crystal	symmetry	case	method	remark	specific surface energy [J/m²]
olivine lithium zinc bromide(1 2 0) slab	-	-	r2SCAN+rVV10	-	0.27
Be2SiTe4(1 1 4) slab	I-4	-	r2SCAN+rVV10	may be polar	0.67
Fe3Ni(2 1 1) slab	P4/mmm	-	r2SCAN	-	2.54
CdI(11-20) slab	R3m	-	r2SCAN+rVV10	-	0.28
ReMn2B(1 7 0) slab	Cmcm	-	r2SCAN	-	3.06
ScZr2N3	P4/nmm	(110) surface	r2SCAN	-	1.53
ScTiRu2	P4/mmm	(211) surface	PBEsol	-	2.65
MgCoIn2	P42/mnm	(112) surface, no spin	PBEsol	-	1.21
ordered FeGa0.25Al0.75(1 1 2) slab	Pmmm	-	r2SCAN	-	1.54
CsK2P(3 3 1) slab	Fm-3m	-	r2SCAN+rVV10	perhaps lowered by a distortion	0.32
orthorhombic MgSiN2	Pna21	(010) surface	r2SCAN	-	2.16
MoOF4	I4	(100) surface	r2SCAN	-	0.06
Ir2AlSb3Te2(0 1 0) slab	Pc	-	r2SCAN	-	1.52
Rb2KAg9Au6(11-23) slab	P6/mmm	-	r2SCAN	-	0.68
Co2Pt(0 5 1) slab	Immm	-	r2SCAN	-	1.97
CuAlSi2As4(1 0 2) slab	I-4	-	r2SCAN	may be polar	0.83